DFT results

We ran DFT-PBEsol on cubic CsHgMoS4 in F-43m and found that its minimum optical phonon frequency ω_min at the Γ point (imaginary modes negative) is -98.07 1/cm.

When beta-tin telluride (+2.25% biaxial strain in (0001), no Poisson relaxation) is calculated with DFT-PBE, the minimum optical phonon frequency ω_min at the Γ point (imaginary modes negative) is 12.27 1/cm.

When trigonal MgCd3Zn2Te6 in P3m1 is calculated with SevenNet-l3i5+D3(BJ) (machine-learned potential), the minimum optical phonon frequency ω_min at the Γ point (imaginary modes negative) is 17.28 1/cm.

When LaLuSc2O6 in P4/mmm is calculated with SevenNet-0 (machine-learned potential), the minimum optical phonon frequency ω_min at the Γ point (imaginary modes negative) is -211.2 1/cm.

We ran PET-OMat-S (machine-learned potential) on TaWGe2Si2 in Amm2 and found that its minimum optical phonon frequency ω_min at the Γ point (imaginary modes negative) is 119.0 1/cm.

We ran DFT-PBEsol on fluorite-type lutetium dihydride in Fm-3m ((110) in-plane biaxial strain of +1.5%) and found that its minimum optical phonon frequency ω_min at the Γ point (imaginary modes negative) is 946.5 1/cm.

We ran MACE-MPA-0 (machine-learned potential) on trigonal ordered CdS0.5Te0.5 in P3m1 ((0001) in-plane biaxial strain of +3%) and found that its minimum optical phonon frequency ω_min at the Γ point (imaginary modes negative) is 34.28 1/cm.

When monoclinic Fe3Co3PtNi5 in Pm is calculated with EAM (force field), the minimum optical phonon frequency ω_min at the Γ point (imaginary modes negative) is 64.38 1/cm.

We ran GFN1-xTB (tight binding) on tetragonal ordered In0.2Ga0.8P in I-4 and found that its minimum optical phonon frequency ω_min at the Γ point (imaginary modes negative) is 87.73 1/cm.

When SnSiO4 in Cmmm (+3% biaxial strain in the (001) plane) is calculated with PBE+D3, the minimum optical phonon frequency ω_min at the Γ point (imaginary modes negative) is 133.3 1/cm.

When tetragonal ordered Hf0.5Zr0.5O2 in I-4m2 (+4.5% shear deformation between [110] and [001]) is calculated with DFT-r2SCAN, the minimum optical phonon frequency ω_min at the Γ point (imaginary modes negative) is 131.1 1/cm, the average ε_∞ is 4.002 and the direction-averaged n(0) is 2.001.

We ran DFT-PBEsol on hcp Ni in P63/mmc (+0.8% uniaxial strain along [1-100]) and found that its minimum optical phonon frequency ω_min at the Γ point (imaginary modes negative) is 142.1 1/cm.

When rhombohedral Pb4SnS4Se in R3m is calculated with SevenNet-l3i5 (machine-learned potential), the minimum optical phonon frequency ω_min at the Γ point (imaginary modes negative) is -30.13 1/cm.

When D022 titanium trialuminide (pressure: 6 GPa) is calculated with PET-OMAD-S (machine-learned potential), the minimum optical phonon frequency ω_min at the Γ point (imaginary modes negative) is 219.6 1/cm.

We ran PET-OMAD-S+D3(BJ) (machine-learned potential) on zinc-blende InP in F-43m (-0.5% biaxial strain in the (001) plane) and found that its minimum optical phonon frequency ω_min at the Γ point (imaginary modes negative) is 308.7 1/cm.

When trigonal ZrSiC2 in P3m1 is calculated with DFT-PBE, the minimum optical phonon frequency ω_min at the Γ point (imaginary modes negative) is 18.20 1/cm.

When GaAl2BSb4 in Pmm2 is calculated with DFT-PBEsol, the minimum optical phonon frequency ω_min at the Γ point (imaginary modes negative) is 45.98 1/cm.

When rhombohedral InScO3 in R3m (in the unit cell of InAlO3) is calculated with DFT-PBEsol, the minimum optical phonon frequency ω_min at the Γ point (imaginary modes negative) is 91.62 1/cm, the average ε_∞ is 4.477, the direction-averaged n(0) is 2.116 and the birefringence Δn (n_e − n_o) is -0.038.

When orthorhombic ordered W0.25Mo0.75 in Cmmm is calculated with DFT-r2SCAN, the minimum optical phonon frequency ω_min at the Γ point (imaginary modes negative) is 105.0 1/cm.

We ran DFT (LDA) on rhombohedral ordered Ga0.5Al0.5Sb in R3m ((0001) in-plane biaxial strain of -1%) and found that its minimum optical phonon frequency ω_min at the Γ point (imaginary modes negative) is 46.42 1/cm.

We ran PBE+D3 on rhombohedral AuSbSSe in R3m and found that its minimum optical phonon frequency ω_min at the Γ point (imaginary modes negative) is 34.29 1/cm.

When hexagonal ordered Hf0.5Ti0.5N in P-6m2 is calculated with MACE-MPA-0 (machine-learned potential), the minimum optical phonon frequency ω_min at the Γ point (imaginary modes negative) is 179.7 1/cm.

When tetragonal ordered Ge2.5Si0.5N4 in I-4 (+4.5% shear deformation between [100] and [001]) is calculated with DFT-r2SCAN, the minimum optical phonon frequency ω_min at the Γ point (imaginary modes negative) is 160.7 1/cm, the average ε_∞ is 5.153 and the direction-averaged n(0) is 2.270.

We ran DFT-PBEsol on Zn2SSe in P-4m2 (-0.8% biaxial strain in the (001) plane) and found that its minimum optical phonon frequency ω_min at the Γ point (imaginary modes negative) is 70.62 1/cm and its average ε_∞ is 6.709.

We ran PBE+D3 on trigonal BiLuO3 in P3m1 and found that its minimum optical phonon frequency ω_min at the Γ point (imaginary modes negative) is 74.24 1/cm.

When CaF2-type cobalt disilicide ((001) in-plane biaxial strain of -3%) is calculated with SevenNet-0 (machine-learned potential), the minimum optical phonon frequency ω_min at the Γ point (imaginary modes negative) is 193.3 1/cm.

When orthorhombic boron nitride in Fmm2 is calculated with rev-vdW-DF2, the minimum optical phonon frequency ω_min at the Γ point (imaginary modes negative) is 744.8 1/cm.

We ran DFT-PBE on trigonal RhPt2 in P-3m1 ((0001) in-plane biaxial strain of +0.75%) and found that its minimum optical phonon frequency ω_min at the Γ point (imaginary modes negative) is 75.71 1/cm.

We ran DFT-PBE on orthorhombic Zn2CdTe3 in Cmc2_1 and found that its minimum optical phonon frequency ω_min at the Γ point (imaginary modes negative) is 32.72 1/cm.

We ran PBE+D3(BJ) on WMoS3Se in P3m1 (+0.5% biaxial strain in the (0001) plane) and found that its minimum optical phonon frequency ω_min at the Γ point (imaginary modes negative) is 31.08 1/cm.

We ran PET-OMAD-S (machine-learned potential) on rhombohedral Al2NP in R3m (+1% [1-100] uniaxial strain, lateral dimensions fixed) and found that its minimum optical phonon frequency ω_min at the Γ point (imaginary modes negative) is 151.2 1/cm.

When CaSrHf2O6 in Pmm2 is calculated with MACE-MPA-0 (machine-learned potential), the minimum optical phonon frequency ω_min at the Γ point (imaginary modes negative) is 65.62 1/cm.